We ran DFT (r2SCAN) on intermetallic Y2Cu5Zn5 (No. 47) and found that its reflectivity for light of wavelength 450 nm is 43 %, its reflectivity for light of wavelength 550 nm is 63 %, its reflectivity for light of wavelength 633 nm is 72 % and its reflectivity for light of wavelength 650 nm is 74 %.
When intermetallic NbNiIrAl (No. 119) is calculated with DFT (r2SCAN), the reflectivity for light of wavelength 450 nm is 50 %, the reflectivity for light of wavelength 550 nm is 54 %, the reflectivity for light of wavelength 633 nm is 59 % and the reflectivity for light of wavelength 650 nm is 60 %.
When BaAu6Sb4 (P-6) is calculated with DFT (r2SCAN), the reflectivity for light of wavelength 450 nm is 57 %, the reflectivity for light of wavelength 550 nm is 57 %, the reflectivity for light of wavelength 633 nm is 58 % and the reflectivity for light of wavelength 650 nm is 58 %.
When calcium zinc silicide (CaZnSi) (No. 194) is calculated with DFT (r2SCAN), the reflectivity for light of wavelength 450 nm is 36 %, the reflectivity for light of wavelength 550 nm is 53 %, the reflectivity for light of wavelength 633 nm is 50 % and the reflectivity for light of wavelength 650 nm is 47 %.
When intermetallic LaMgAgIn (No. 216) is calculated with DFT (r2SCAN), the reflectivity for light of wavelength 450 nm is 55 %, the reflectivity for light of wavelength 550 nm is 58 %, the reflectivity for light of wavelength 633 nm is 63 % and the reflectivity for light of wavelength 650 nm is 63 %.
When intermetallic Pt5Au3 (No. 47) is calculated with DFT (r2SCAN), the reflectivity for light of wavelength 450 nm is 60 %, the reflectivity for light of wavelength 550 nm is 68 %, the reflectivity for light of wavelength 633 nm is 72 % and the reflectivity for light of wavelength 650 nm is 72 %.
We ran DFT (r2SCAN) on MgNiAu2 (P4/mmm) and found that its reflectivity for light of wavelength 450 nm is 59 %, its reflectivity for light of wavelength 550 nm is 62 %, its reflectivity for light of wavelength 633 nm is 60 % and its reflectivity for light of wavelength 650 nm is 61 %.
When YbCuAl2 (R-3m) is calculated with DFT (r2SCAN), the reflectivity for light of wavelength 450 nm is 54 %, the reflectivity for light of wavelength 550 nm is 55 %, the reflectivity for light of wavelength 633 nm is 64 % and the reflectivity for light of wavelength 650 nm is 65 %.
When intermetallic LaYInGa (No. 216) is calculated with DFT (r2SCAN), the reflectivity for light of wavelength 450 nm is 62 %, the reflectivity for light of wavelength 550 nm is 63 %, the reflectivity for light of wavelength 633 nm is 63 % and the reflectivity for light of wavelength 650 nm is 63 %.
When intermetallic VMoFe2 (No. 123) is calculated with DFT (r2SCAN), the reflectivity for light of wavelength 450 nm is 53 %, the reflectivity for light of wavelength 550 nm is 51 %, the reflectivity for light of wavelength 633 nm is 58 % and the reflectivity for light of wavelength 650 nm is 59 %.
We ran DFT (r2SCAN) on cobalt copper germanide (CoCuGe) (No. 129) and found that its reflectivity for light of wavelength 450 nm is 52 %, its reflectivity for light of wavelength 550 nm is 54 %, its reflectivity for light of wavelength 633 nm is 59 % and its reflectivity for light of wavelength 650 nm is 60 %.
We ran DFT (r2SCAN) on Y3PdGa3 (C2/m) and found that its reflectivity for light of wavelength 450 nm is 37 %, its reflectivity for light of wavelength 550 nm is 48 %, its reflectivity for light of wavelength 633 nm is 51 % and its reflectivity for light of wavelength 650 nm is 53 %.
We ran DFT (r2SCAN) on intermetallic Y2CoAuAl4 (No. 38) and found that its reflectivity for light of wavelength 450 nm is 53 %, its reflectivity for light of wavelength 550 nm is 53 %, its reflectivity for light of wavelength 633 nm is 56 % and its reflectivity for light of wavelength 650 nm is 56 %.
When Pd2AuTe3 (P-3m1) is calculated with DFT (r2SCAN), the reflectivity for light of wavelength 450 nm is 70 %, the reflectivity for light of wavelength 550 nm is 69 %, the reflectivity for light of wavelength 633 nm is 68 % and the reflectivity for light of wavelength 650 nm is 68 %.
When La3PdPt2In3 (P-62m) is calculated with DFT (r2SCAN), the reflectivity for light of wavelength 450 nm is 42 %, the reflectivity for light of wavelength 550 nm is 51 %, the reflectivity for light of wavelength 633 nm is 57 % and the reflectivity for light of wavelength 650 nm is 57 %.
When intermetallic Ca2Cu15Zn2 (No. 166) is calculated with DFT (r2SCAN), the reflectivity for light of wavelength 450 nm is 61 %, the reflectivity for light of wavelength 550 nm is 63 %, the reflectivity for light of wavelength 633 nm is 73 % and the reflectivity for light of wavelength 650 nm is 76 %.
We ran DFT (r2SCAN) on ScMgRh2 (P4/mmm) and found that its reflectivity for light of wavelength 450 nm is 50 %, its reflectivity for light of wavelength 550 nm is 54 %, its reflectivity for light of wavelength 633 nm is 53 % and its reflectivity for light of wavelength 650 nm is 52 %.
We ran DFT (r2SCAN) on intermetallic CaCu3Al2 (No. 65) and found that its reflectivity for light of wavelength 450 nm is 49 %, its reflectivity for light of wavelength 550 nm is 54 %, its reflectivity for light of wavelength 633 nm is 60 % and its reflectivity for light of wavelength 650 nm is 62 %.
We ran DFT (r2SCAN) on intermetallic CrPd2Ag (No. 123) and found that its reflectivity for light of wavelength 450 nm is 51 %, its reflectivity for light of wavelength 550 nm is 53 %, its reflectivity for light of wavelength 633 nm is 61 % and its reflectivity for light of wavelength 650 nm is 62 %.
We ran DFT (r2SCAN) on Ca3Cu9Al2 (Immm) and found that its reflectivity for light of wavelength 450 nm is 56 %, its reflectivity for light of wavelength 550 nm is 60 %, its reflectivity for light of wavelength 633 nm is 70 % and its reflectivity for light of wavelength 650 nm is 72 %.
We ran DFT (r2SCAN) on Ni6RuPt (P4/mmm) and found that its reflectivity for light of wavelength 450 nm is 68 %, its reflectivity for light of wavelength 550 nm is 70 %, its reflectivity for light of wavelength 633 nm is 68 % and its reflectivity for light of wavelength 650 nm is 68 %.
We ran DFT (r2SCAN) on chromium manganese arsenide (CrMnAs2) (No. 164) and found that its reflectivity for light of wavelength 450 nm is 43 %, its reflectivity for light of wavelength 550 nm is 45 %, its reflectivity for light of wavelength 633 nm is 46 % and its reflectivity for light of wavelength 650 nm is 46 %.
We ran DFT (r2SCAN) on intermetallic Nb6Ru2Al (No. 12) and found that its reflectivity for light of wavelength 450 nm is 58 %, its reflectivity for light of wavelength 550 nm is 63 %, its reflectivity for light of wavelength 633 nm is 64 % and its reflectivity for light of wavelength 650 nm is 64 %.
We ran DFT (r2SCAN) on barium scandium vanadium oxide (BaScV2O8) (No. 164) and found that its reflectivity for light of wavelength 450 nm is 10 %, its reflectivity for light of wavelength 550 nm is 10 %, its reflectivity for light of wavelength 633 nm is 9 % and its reflectivity for light of wavelength 650 nm is 9 %.
When SrZn3Sn2 (C2/m) is calculated with DFT (r2SCAN), the reflectivity for light of wavelength 450 nm is 60 %, the reflectivity for light of wavelength 550 nm is 60 %, the reflectivity for light of wavelength 633 nm is 59 % and the reflectivity for light of wavelength 650 nm is 59 %.
When Y3InN (Pm-3m) is calculated with DFT (r2SCAN), the reflectivity for light of wavelength 450 nm is 54 %, the reflectivity for light of wavelength 550 nm is 51 %, the reflectivity for light of wavelength 633 nm is 55 % and the reflectivity for light of wavelength 650 nm is 55 %.
We ran DFT (r2SCAN) on Pd8Ga2Sb (C2/m) and found that its reflectivity for light of wavelength 450 nm is 49 %, its reflectivity for light of wavelength 550 nm is 55 %, its reflectivity for light of wavelength 633 nm is 58 % and its reflectivity for light of wavelength 650 nm is 59 %.
When intermetallic RhIr4 (No. 87) is calculated with DFT (r2SCAN), the reflectivity for light of wavelength 450 nm is 77 %, the reflectivity for light of wavelength 550 nm is 75 %, the reflectivity for light of wavelength 633 nm is 76 % and the reflectivity for light of wavelength 650 nm is 76 %.
We ran DFT (r2SCAN) on intermetallic BaMg9Pt2 (No. 141) and found that its reflectivity for light of wavelength 450 nm is 61 %, its reflectivity for light of wavelength 550 nm is 68 %, its reflectivity for light of wavelength 633 nm is 70 % and its reflectivity for light of wavelength 650 nm is 71 %.
When intermetallic Hf6ZrNb (No. 38) is calculated with DFT (r2SCAN), the reflectivity for light of wavelength 450 nm is 52 %, the reflectivity for light of wavelength 550 nm is 57 %, the reflectivity for light of wavelength 633 nm is 60 % and the reflectivity for light of wavelength 650 nm is 61 %.
We ran DFT (r2SCAN) on intermetallic Mg8Ag2Au (No. 12) and found that its reflectivity for light of wavelength 450 nm is 78 %, its reflectivity for light of wavelength 550 nm is 80 %, its reflectivity for light of wavelength 633 nm is 80 % and its reflectivity for light of wavelength 650 nm is 79 %.
We ran r2SCAN+rVV10 on mercury thallium bromide (Hg2TlBr) (No. 63) and found that its reflectivity for light of wavelength 450 nm is 55 %, its reflectivity for light of wavelength 550 nm is 47 %, its reflectivity for light of wavelength 633 nm is 39 % and its reflectivity for light of wavelength 650 nm is 38 %.